When the (001) surface plane of α-Ti3O5 (14.9 Å film) is calculated with r2SCAN meta-GGA, the electronic density of states near the Fermi level (within about 0.2 eV) is 0.339 states/eV per atom, the DOS spin polarization near EF is 18.05 % and the highest spin magnetic moment among all atomic sites is 0.387 μ_B.
We ran DFT-LDA on Hf2CN in P4/mmm, #123 and found that its electronic density of states near the Fermi level (within about 0.2 eV) is 0.221 states/eV per atom and its average Fermi velocity is 8.878 10⁵ m/s.